According to r²SCAN+rVV10, the reaction Ru(EtCp)2 → Ru(EtCp)* + EtCp* (Ru(EtCp)2 = bis(ethylcyclopentadienyl)ruthenium) on hydroxylated h-La<sub>2</sub>O<sub>3</sub>(0001) with 10.0 OH nm⁻² (slab cell with a surface area of 1.20 nm²) (remark: crowded by its periodic images; the saddle covers only part of the step; the slab has a lower form; the surface has many forms, and lower ones may exist) has a q<sub>Bader</sub> of the reacting La atom at the transition state of 2.18 e, a q<sub>Bader</sub> of the reacting O atom at the transition state of -1.32 e and a q<sub>Bader</sub> of the reacting Ru atom at the transition state of 0.72 e.